First-principles data

1. triclinic CrPS$_{4}$ (P$\bar{1}$): r²SCAN+rVV10 CBM effective mass 2.70 m₀
2. Ba2CuSi2O7 (P-421m): DFT-r2SCAN pressure coefficient of the band gap dE_g/dP 3.3 meV/GPa, computed dE_g/d ln V -0.30 eV, computed volume deformation potential of the minimum direct band gap -0.35 eV, slope of ln(magnetic moment) vs. ln(volume) 0.04, inverse volume compressibility 91.8 GPa
3. monoclinic SiTe$_{2}$ (P2$_{1}$/c): r²SCAN+rVV10 CBM effective mass 1.40 m₀
4. monoclinic Rb$_{2}$Zr$_{6}$O$_{13}$ (C2/m): r²SCAN shifted to the HSE06 gap RI (long-wavelength limit) 1.88, clamped-ion dielectric permittivity ε(∞) 3.54, optical constant n at 589 nm 1.91, birefringence Δn at long wavelengths 0.075, Δn at 589 nm 0.080, Abbe number 40
5. orthorhombic LaPd$_{4}$Zn (Cmmm): DFT-r2SCAN elastic constant C$_{44}$ 28.2 GPa, elastic constant C$_{55}$ 59.7 GPa, elastic constant C$_{66}$ 33.7 GPa
6. trigonal Ni$_{13}$ZnGe$_{8}$ (P3$_{1}$21): DFT-r2SCAN V/N 12.0 Å3/atom
7. monoclinic AgCuOS (P2$_{1}$/m): DFT-HSE06 maximum magnitude of the atomic-sphere moment μ(Cu) 0.76 μ_B, maximum magnitude of the atomic-sphere moment μ(O) 0.24 μ_B, maximum magnitude of the atomic-sphere moment μ(S) 0.10 μ_B
8. orthorhombic Cs$_{2}$RbAgCl$_{4}$ (Cmcm): r²SCAN+rVV10 energy offset between the first and second valence bands 0.00 eV
9. tetragonal LaPdIn$_{5}$ (P4/mmm): DFT-r2SCAN computed E$_{g}$ 0.00 eV
10. monoclinic Li$_{2}$IrO$_{4}$ (C2/m): DFT-r2SCAN computed E$_{g}$^SOC 0.17 eV
11. orthorhombic Ta$_{2}$WMn (Pmma): DFT-r2SCAN average interband contribution to Im(ε) in the 800–2500 nm range 34
12. rhombohedral LaRhSi$_{2}$ (R$\bar{3}$m): DFT-r2SCAN reflectance dip wavelength 520 nm, reflectivity at the dip 38 %
13. orthorhombic CuMg$_{14}$FeO$_{16}$ (Pmmm): r²SCAN+U V$_{zz}$ at the Cu nucleus 9.99 ×10²¹ V/m², copper electric field gradient (EFG) asymmetry parameter 0.65, unsigned quadrupole coupling constant (QCC) of Cu 53.1 MHz, highest NQR transition frequency for Cu 28.4 MHz, V$_{zz}$ at the Fe nucleus 9.31 ×10²¹ V/m², iron electric field gradient (EFG) asymmetry parameter 0.15
14. orthorhombic Ba$_{2}$LaAlTe$_{5}$ (Cmc2$_{1}$): r²SCAN+rVV10 shifted to the HSE06 gap real part of the refractive index for E ∥ a at 589 nm 3.01, real part of the refractive index for E ∥ b at 589 nm 2.85, real part of the refractive index for E ∥ c at 589 nm 2.93
15. tetragonal Ba$_{4}$TaP$_{4}$ (P4$_{2}$/nmc): r²SCAN+rVV10 mean Bader atomic volume of barium 30.2 Å^3, mean Bader atomic volume of tantalum 15.6 Å^3, mean Bader atomic volume of phosphorus 38.0 Å^3
16. monoclinic Rb$_{3}$PaO$_{4}$ (P2/c): r²SCAN + SOC spin-splitting energy ΔE (VB) 0.00 meV, spin-splitting parameter α of the valence band 0.00 eV Å, spin-splitting energy ΔE (CB) 0.00 meV, SOC-induced spin-splitting parameter α (conduction band) 0.00 eV Å
17. trigonal ZrVBr$_{6}$ (P$\bar{3}$1m): r²SCAN+U+rVV10 CBM effective mass 1.70 m₀
18. Sc2Au6In (C2/m): DFT-r2SCAN elastic constant C$_{46}$ 3.3 GPa
19. K4LaNp3Te8 (R-3m): r²SCAN+rVV10 enthalpy of formation -1.51 eV per atom
20. CaZn2Al3 (P6/mmm): DFT-r2SCAN number of 3d electrons per zinc atom in filled states 9.9, Zn 3d-band center vs. E$_{F}$ (occupied states) -8.11 eV, number of 3p electrons per aluminum atom in filled states 2.9, Al 3p-band center vs. E$_{F}$ (occupied states) -3.68 eV
21. Y3IrZn3 (C2/m): DFT-r2SCAN reflectivity for light of wavelength 450 nm 46 %, reflectivity for light of wavelength 550 nm 52 %, reflectivity for light of wavelength 633 nm 55 %, reflectivity for light of wavelength 650 nm 55 %
22. Cs3CeY2Se6 (C2/m): r²SCAN+rVV10 density-of-states mass of conduction electrons 0.93 m₀, electron effective density of states (Nc) at 300 K 2.2e+19 cm⁻³, CB1–CB2 separation within the CBM spin channel 0.16 eV, energy of the opposite-spin conduction band minimum above the CBM 0.05 eV, valence band DOS mass 20 m₀, effective valence band density of states (300 K) 2.2e+21 cm⁻³
23. monoclinic Na$_{2}$Hg(SO$_{4}$)$_{2}$ (C2/c): DFT-r2SCAN number of 5d electrons per mercury atom in filled states 9.9, centroid of the occupied Hg 5d PDOS (E$_{VBM}$ = 0) -4.53 eV, number of 3p electrons per sulfur atom in filled states 1.2, centroid of the occupied S 3p PDOS (E$_{VBM}$ = 0) -6.31 eV, number of 2p electrons per oxygen atom in filled states 4.9, centroid of the occupied O 2p PDOS (E$_{VBM}$ = 0) -3.09 eV
24. NaInGe$_{2}$O$_{6}$ pyroxene: DFT-r2SCAN mean Bader atomic volume of sodium 8.5 Å^3, mean Bader atomic volume of indium 11.5 Å^3, mean Bader atomic volume of germanium 7.7 Å^3, mean Bader atomic volume of oxygen 15.1 Å^3
25. La14Ru3Pt6 (P3m1): DFT-r2SCAN number of 5d electrons per platinum atom in filled states 8.9, Pt 5d-band center vs. E$_{F}$ (occupied states) -3.54 eV
26. rhombohedral Ir$_{3}$Cu (R$\bar{3}$m): DFT-r2SCAN ε$_{2}$ at 0.5 eV excluding the intraband (Drude) term 114, ε$_{2}$ at 0.75 eV excluding the intraband (Drude) term 108, ε$_{2}$ at 1 eV excluding the intraband (Drude) term 89, ε$_{2}$ at 1.25 eV excluding the intraband (Drude) term 59, ε$_{2}$ at 1.5 eV excluding the intraband (Drude) term 44, ε$_{2}$ at 2 eV excluding the intraband (Drude) term 29
27. rhombohedral K$_{3}$Na$_{3}$VI$_{8}$ (R$\bar{3}$m): r²SCAN + SOC orbital moment per V atom (M ∥ c) 0.015 μ_B, V orbital magnetic moment (spin quantization axis along a) 0.013 μ_B
28. K2AgBaBr5 (Cmc21): r²SCAN+rVV10 computed smallest direct gap 3.20 eV
29. Tl2CaCl3F (Immm): r²SCAN+rVV10 enthalpy of formation -2.15 eV per atom
30. cubic YFe$_{4}$Al (F$\bar{4}$3m): DFT-r2SCAN number of 4d electrons per yttrium atom in filled states 2.5, Y 4d-band center vs. E$_{F}$ (occupied states) -2.43 eV, number of 3d electrons per iron atom in filled states 6.7, Fe 3d-band center vs. E$_{F}$ (occupied states) -2.39 eV, number of 3p electrons per aluminum atom in filled states 2.5, Al 3p-band center vs. E$_{F}$ (occupied states) -2.98 eV
31. LaMg9Ga3 (C2/m): DFT-r2SCAN B$_{0}$ 48 GPa
32. monoclinic C$_{13}$H$_{14}$CdCl$_{2}$N$_{2}$ (P2/c): r²SCAN+rVV10 computed E$_{g}$ 3.10 eV